Calculated properties

LaRhP in I41md / r2SCAN meta-GGA / wavelength of the reflectance dip 690 nm / reflectance R(λ_dip) 45 %
ScPd4In in C2/m / r2SCAN meta-GGA / wavelength of the reflectance dip 410 nm / reflectance R(λ_dip) 46 %
Ba2CaPd2 in Immm, #71 / r2SCAN meta-GGA / wavelength of the reflectance dip 480 nm / reflectance R(λ_dip) 41 %
ordered ScSb0.5P0.5 in R-3m, #166 / r2SCAN meta-GGA / wavelength of the reflectance dip 660 nm / reflectance R(λ_dip) 37 %
Y6Ru5Zn in Cmmm, #65 / r2SCAN meta-GGA / wavelength of the reflectance dip 450 nm / reflectance R(λ_dip) 38 %
UNi2Ru in P4/mmm, #123 / r2SCAN meta-GGA / wavelength of the reflectance dip 530 nm / reflectance R(λ_dip) 53 %
ordered Sr0.75Ca0.25Al2 in P3m1, #156 / r2SCAN meta-GGA / wavelength of the reflectance dip 520 nm / reflectance R(λ_dip) 55 %
CrNi2Cu in P4/mmm, #123 / r2SCAN meta-GGA / wavelength of the reflectance dip 480 nm / reflectance R(λ_dip) 63 %
NiAl in P213 / r2SCAN meta-GGA / wavelength of the reflectance dip 620 nm / reflectance R(λ_dip) 41 %
Ti6Ni7Al16 in Fm-3m / r2SCAN meta-GGA / wavelength of the reflectance dip 400 nm / reflectance R(λ_dip) 42 %
V4MoAl in P4/mmm, #123 / r2SCAN meta-GGA / wavelength of the reflectance dip 480 nm / reflectance R(λ_dip) 52 %
CaSc3Pd8 in R3m, #160 / r2SCAN meta-GGA / wavelength of the reflectance dip 480 nm / reflectance R(λ_dip) 56 %
YTiRu2 in P4/mmm / r2SCAN meta-GGA / wavelength of the reflectance dip 450 nm / reflectance R(λ_dip) 50 %
CaAg2Al in R-3m, #166 / r2SCAN meta-GGA / wavelength of the reflectance dip 490 nm / reflectance R(λ_dip) 43 %
Ca4BiSbN in I4mm / r2SCAN+rVV10 / wavelength of the reflectance dip 700 nm / reflectance R(λ_dip) 4 %
LaAg2In2 in I4/mmm, #139 / r2SCAN meta-GGA / wavelength of the reflectance dip 540 nm / reflectance R(λ_dip) 46 %
YMgHg2 in Fm-3m, #225 / r2SCAN meta-GGA / wavelength of the reflectance dip 400 nm / reflectance R(λ_dip) 55 %
CrMnFeGa in F-43m, #216 / r2SCAN meta-GGA / wavelength of the reflectance dip 430 nm / reflectance R(λ_dip) 46 %
Ti3Mo2Zn in Cmmm, #65 / r2SCAN meta-GGA / wavelength of the reflectance dip 400 nm / reflectance R(λ_dip) 51 %
Ba2PtZn3Ge4 in P-4m2 / r2SCAN meta-GGA / wavelength of the reflectance dip 650 nm / reflectance R(λ_dip) 46 %
Au2BiSb2 in R-3m, #166 / r2SCAN+rVV10 / wavelength of the reflectance dip 530 nm / reflectance R(λ_dip) 57 %
Ca2FeO4 in I4/mmm, #139 / r2SCAN+U / wavelength of the reflectance dip 680 nm / reflectance R(λ_dip) 10 %
Ca2Pt2Au in Immm, #71 / r2SCAN meta-GGA / wavelength of the reflectance dip 460 nm / reflectance R(λ_dip) 38 %
Mg3Sn4 in R-3m, #166 / r2SCAN meta-GGA / wavelength of the reflectance dip 420 nm / reflectance R(λ_dip) 47 %